{"compound": "RuIn₂", "space_group": "No. 70", "method": "AM05", "remark": "doubtful: it includes the strain energy of another functional's geometry", "ΔHf [eV per atom]": 0.0}
{"compound": "Cs₃Au₂Cl₃IBr", "space_group": "No. 119", "method": "SCAN+rVV10", "remark": "doubtful: it includes the strain energy of another functional's geometry", "ΔHf [eV per atom]": -1.3}
{"compound": "MgAg₂MoSe₄", "space_group": "No. 82", "method": "PET-OMat-S (machine-learned potential)", "remark": "not the ground state", "ΔHf [eV per atom]": -0.3}
{"compound": "lead monotelluride", "space_group": "No. 63", "method": "RPA@r2SCAN", "ΔHf [eV per atom]": -0.4, "measured": "PbTe (Fm-3m): formation enthalpy = -70.7 kJ/mol (298 K)"}
{"compound": "EuHg", "space_group": "R-3m", "method": "PET-OMat-S (machine-learned potential)", "remark": "doubtful: it relaxed to a cell whose proportions differ from the given one's by over 8%", "ΔHf [eV per atom]": -0.4}
{"compound": "Ru2PtAgAl6", "space_group": "Amm2", "method": "BEEF-vdW", "remark": "doubtful: it includes the strain energy of another functional's geometry", "ΔHf [eV per atom]": -0.6}
{"compound": "K₂NaSmCl₆", "space_group": "No. 225", "method": "PET-OMat-S (machine-learned potential)", "ΔHf [eV per atom]": -2.2}
{"compound": "Sr₂CaB₆O₁₂", "space_group": "No. 148", "method": "MACE-MPA-0 (machine-learned potential)", "ΔHf [eV per atom]": -2.9}
{"compound": "Mo₂TiVSe₈", "space_group": "No. 25", "method": "r2SCAN+D3(BJ)", "ΔHf [eV per atom]": -0.8}
{"compound": "barium platinate", "space_group": "No. 182", "method": "MACE-MPA-0 (machine-learned potential)", "ΔHf [eV per atom]": -1.6}
{"compound": "In₄Al₃PAs₆", "space_group": "No. 160", "method": "DFT-PBEsol", "ΔHf [eV per atom]": -0.3}
{"compound": "LaTlInSbSe₄", "space_group": "No. 10", "method": "PET-MAD-S 1.6 (machine-learned potential)", "ΔHf [eV per atom]": -1.0}
{"compound": "RuNiAl", "space_group": "No. 63", "method": "MACE-MPA-0 (machine-learned potential)", "ΔHf [eV per atom]": -0.3}
{"compound": "PtCo₂CuAl₄", "space_group": "No. 166", "method": "DFT (r2SCAN)", "ΔHf [eV per atom]": -0.6}
{"compound": "CaCdMg₄Cu₄", "space_group": "No. 2", "method": "hybrid DFT (HSE06)", "ΔHf [eV per atom]": 0.0}
{"compound": "Mg₂Hg₃SeSTe₃", "space_group": "No. 20", "method": "r2SCAN+D4", "remark": "doubtful: it includes the strain energy of another functional's geometry", "ΔHf [eV per atom]": -0.5}